Simulation summary

At the r²SCAN level, Au2 Cu1 F8 [P21/c] (for T = 300 K) shows a size of cubic forces relative to harmonic forces in per cent for classical thermal motion of 18, a percent of heat-carrying phonon scattering due to four-phonon processes of 13 and a tunnelling contribution as a percentage of thermal conductivity of 15.